According to r²SCAN-D4//ωB97X-D3(BJ), Fe(OAc)₃(g) dissociating to Fe(OAc)₂(g) and OAc(g) (remark: not checked against measurements) has a bond dissociation energy D_0 of 3.16 eV. At the ωB97M-V/C-PCM//B3LYP-D4 level, the aqueous cleavage of the Ti-N bond of TiF3-NHTi(OH)3 (a cluster model of the oxidised surface of a nitride of Ti) by H2O2 (keeping its O-O bond) (3 further explicit waters, etchant at 1 mol/L, a path on which the metal first binds the new group) (remark: this method missed its lab check; includes the metal's uptake of water; the metal may hold too few waters; forms with a further bridge, which can be much lower, were left out) shows a relative Gibbs energy of IM3 (bond unbroken, new non-aqua ligand on the metal center, separated reactants = 0, 25 °C) of -113.6 kJ/mol, a TS4 Gibbs energy ΔG referenced to the separate reactants at 25 °C (Ti–N bond rupture) of -94.7 kJ/mol and a ΔG(separated reactants → product complex) at 25 °C of -180.6 kJ/mol. According to DD-r²SCAN, C on Al's site in wurtzite AlN (P63mc) (net spin 0 μB at charge -1 and 1 μB at charge -2, in a metastable form at charge -1) (remark: it has rearranged away from the named sites; one charge is never the lowest (negative U); from an extrapolated curve; such values missed their lab check) has a relaxation energy in charge state -2, from the equilibrium geometry of charge state -1 of 2.93 eV. At the harmonic transition-state theory on RPBE//rev-vdW-DF2 level, the reaction Zr(CH3)2Cp2* → Zr(CH3)Cp2* + CH3* on Si-terminated ZrSi2(021) (axes c < a < b) (remark: the saddle is mainly another motion than the bond's breaking) shows a log10 of the forward rate constant in s⁻¹ at 200 °C of 6.4, a log10 of the forward rate constant in s⁻¹ at 300 °C of 7.5, a log10 of the forward rate constant in s⁻¹ at 400 °C of 8.3, a base-10 logarithm of the per-site reverse rate constant in s⁻¹ at 300 °C and unit coverages of 3.2 and a log10 of the reactive sticking coefficient at 300 °C of -12.4. According to HSE06 ΔSCF on r²SCAN+rVV10 geometries, a Ni atom (in C10H10Ni; bonded to 8 C) of reacted NiCp2 (inserted into a surface Si-Si bond) on OH/H-terminated Si(100)-(2×1) (one of each per dimer, all OH on the same side of the dimer row) (θ = 0.85 nm⁻²) (remark: not checked against measurements; the surface is metastable, as it has a lower form; other products may be lower; less sure for a transition metal in a compound) has a Ni 2p3/2 BE shift from Ni with 4 bonded C neighbors in Ni(CO)₄ vapor of -3.20 eV. At the harmonic transition-state theory on r²SCAN+rVV10//rev-vdW-DF2 level, the reaction CH3CH(CH3)OH* → CH3CH(CH3)O* + H* on Mo(110) precovered with 1.1 PhMe per nm² (1.75 nm² cell) (remark: the same calculation in rev-vdW-DF2 missed its lab check on clean surfaces' barriers; any barrier to entering the layer is left out; may be too fast, as any rise to the separated fragments isn't counted) shows a common logarithm of the reaction probability per surface collision from the gas phase at 300 °C, layer blocking not included of 0.0. According to transition-state theory on HSE06-D3(BJ) on r²SCAN+rVV10 geometries, one N guest atom on a free-standing graphene sheet with a one-ring, six-atom pore whose 6 pore-edge carbons each hold one H (remark: not checked against measurements; bonds of the sheet break open; rough, by a factor of ten or more; no tunnelling) has a lg(k_cross/s⁻¹) for the barrier through the sheet (from the landing site, 25 °C) of -3.2 and a lg(k_cross/s⁻¹) for the barrier through the sheet (from the landing site, 400 °C) of 5.8. According to r²SCAN+rVV10, V_O near the SiO₂/Si₀.₇₅Ge₀.₂₅(001) interface, Si₀.₇₅Ge₀.₂₅ strained to Si (0.9 Å into the Si0.75Ge0.25 from interface 1, total charge 0, reaction: Si-Si + HCl → Si-Cl + H-Si) (remark: one path at one site in one model; an end point may not be fully relaxed; not checked against measurements) has an initial-state energy on the reaction path, measured from the bare neutral site and isolated HCl of 0.25 eV and an EFS relative to neutral site + HCl(g) of -0.88 eV. At the RPBE level, Ti diffusion along the Σ11 (113)[1-10] symmetric tilt grain boundary in fcc Ir (remark: the same calculation in r2SCAN missed its lab check) shows an energy of substitutional Ti relative to the lowest-energy Ti configuration there of 0.00 eV and an E(Ti_Ir + V_Ir pair) − E(most stable Ti state there) of 1.19 eV. At the TASK on r²SCAN geometries level, 4H-SiC (space group P6₃mc) in which O replaces 2.78% of the C atoms (1.3×10²¹ cm⁻³) (periodic neutral impurity centers of C1h symmetry, pseudo-cubic site with a first shell of 4 Si, pristine r2SCAN lattice vectors, non-SOC calculation) (remark: not checked against measurements; another form is close in energy, and other methods may prefer it; other states lie between the host-like edges) shows a calculated doping-induced band gap change between the host-like band edges of 0.066 eV. At the HSE06 hybrid DFT level, Ca at the As position (Ca_{As}) in α-As₂Te₃ (C2/m) (4i Wyckoff site, 3 Te neighbours, mean distance 2.67 Å) (remark: spin-orbit coupling matters here, and is left out; a charge may not be stable; this method missed its lab check) shows a (+1/-1) defect level above the top of the valence band of 0.03 eV and a (+1/-1) defect level below the bottom of the conduction band of 0.70 eV. At the r²SCAN+rVV10 level, a C atom (bonded to 3 H and C; one of 2 alike) of intact adsorbed GaMe2(OiPr) on (101)-oriented α-cristobalite SiO₂ with a single-silanol surface concentration of 4.9 × 10¹⁴ cm⁻² (θ = 0.61 nm⁻²) shows a d(C–H) of 1.09 Å, a bond distance R(C–C) of 1.52 Å and a Δz above the uppermost heavy atom of the adsorbate-free surface of 2.2 Å. At the r²SCAN+rVV10 level, a surface Ti atom (bonded to 5 N, and to W of the adsorbate; level with the adsorbate-free surface's top heavy atom) beside the adsorbed product of the step W(CO)6 → W(CO)5* + CO* on clean TiN(100) slab (θ = 0.86 nm⁻²) (remark: the program warned about the relaxation's electronic state; the product may have lower forms) shows a smallest bonded Ti–N distance of 2.10 Å, a max. Ti-N bond distance of 2.13 Å and a Ti–W bond length to the adsorbate of 3.21 Å. At the rev-vdW-DF2 level, HCl adsorbed on Si-terminated PtSi(011) (axes b < a < c) precovered with 10.1 Si per nm² (1.58 nm² cell) (remark: this method missed its lab check on clean surfaces) shows a binding energy to the surface (negative if bound) of -0.34 eV and a coverage-induced change in adsorption energy from the clean surface (positive if weaker) of -0.10 eV. According to r2SCAN meta-GGA, a Ga–N defect pair (Ga_{As}–N_{As}) in GaAs (charge -1, Cs symmetry, atom: the defect's N, with 4 Ga as neighbours) (remark: a nearby empty level may soften the modes too much; the cell may be too small) has a highest local vibrational mode (LVM) frequency with only this atom allowed to move of 466 cm^-1, a middle principal Einstein frequency of the atom with the rest of the lattice held fixed of 437 cm^-1 and a ν̃_E (softest axis, all other atoms fixed) of 428 cm^-1. According to TASK, an As vacancy near the interface of pseudomorphic Al0.25Ga0.75As on GaAs(001) (5.0 Å into the Al0.25Ga0.75As from interface 1, at a site bonded to 1 Al + 3 Ga) (remark: one site in one model; includes a wider rearrangement of the stack; not converged with the cell's size; the same calculation in HSE06 missed its lab check) has an effective U for charge state -1 of 0.50 eV.